Computed values

Formula, Space group, Functional, Polycrystalline longitudinal sound velocity [km s⁻¹], Transverse wave speed cT in a polycrystalline solid [km s⁻¹], Debye temperature ΘD from the average sound velocity [K]
AsIn3P2, Imm2, DFT-r2SCAN, 4.644, 2.559, 284.4